Simulation summary

crystal & space group & system & theory & remark & electron affinity [eV] \\
\hline
CaHe2ZrF6 & Fm-3m & (110) surface, 12.1 Å film & r²SCAN+D3(BJ)-ATM & - & 2.77 \\
Sr2Zr3O8(110) slab & C2/m & film thickness 16.9 Å & DFT-HSE06 & - & 1.29 \\
YAlCO(11-20) slab & R-3m & film thickness 6.9 Å & DFT-r2SCAN & - & 1.82 \\
CdHg4Se2Te3(100) slab & I-4m2 & film thickness 9.0 Å & HSEsol & - & 4.40 \\
vacancy-ordered double perovskite potassium hexachlorotitanate(111) slab & Fm-3m & film thickness 16.9 Å & DFT-HSE06 & - & 4.12 \\
SrHOBr(010) slab & C2/m & film thickness 6.4 Å & DFT-PBEsol & - & 1.73 \\
Cu2HfS3(100) slab & P21/m & film thickness 12.1 Å & SOGGA & - & 4.31 \\
K2PbSnAs2(11-20) slab & P3m1 & film thickness 8.4 Å & rev-vdW-DF2 & - & 2.82 \\
Ag3BrI2 & Imm2 & (100) surface, 11.3 Å film & DFT-PBEsol & - & 4.30 \\
AgSn2As3(010) slab & Cc & film thickness 12.8 Å & HISS & - & 4.59 \\
ordered MgSe0.5Te0.5(110) slab & I-42d & film thickness 8.8 Å & DFT-PBEsol & - & 3.47 \\
Ga2STe2(100) slab & Imm2 & film thickness 8.2 Å & DFT-PBEsol & - & 4.11 \\
Rb3HCl2(11-20) slab & P-3m1 & film thickness 9.0 Å & mBEEF & - & 1.00 \\
Mg4VO5(001) slab & I4/m & film thickness 6.4 Å & r²SCAN+D3(BJ)-ATM & not the ground state & 1.51 \\
Ag2Cu3F8(110) slab & C2/m & film thickness 5.1 Å & DFT-r2SCAN & - & 5.40 \\
strontium iodide & R-3m & two-dimensional (2D) nanosheet, 2L & rVV10 & - & 2.99 \\
Cd3Se2Te & Imm2 & (100) surface, 13.2 Å film & DFT-HSE06 & - & 4.10 \\
BaAgBi(100) slab & P4/nmm & film thickness 10.0 Å & DFT-HSE06 & - & 2.80 \\
CaNi2O5(100) slab & Pmmn & film thickness 7.2 Å & r²SCAN+rVV10 & - & 4.95 \\
Y5SbBi4 & Immm & (100) surface, 4.4 Å film & DFT-HSE06 & - & 3.48 \\
rock salt barium polonide(110) slab & - & film thickness 12.5 Å & r²SCAN+D4+SOC & - & 2.46 \\
lithium cyanide(010) slab & Pnma & film thickness 9.1 Å & DFT-HSE06 & - & 1.32 \\
Ga2AlB2P5(010) slab & Cm & film thickness 3.5 Å & DFT-PBEsol & - & 4.05 \\
ordered Si0.5Ge0.5(001) slab & C2/m & 13.4 Å layer with hydrogen surface passivation & DFT-PBEsol & doubtful: the cell's symmetry or starting geometry may have kept it from a lower structure & 3.70 \\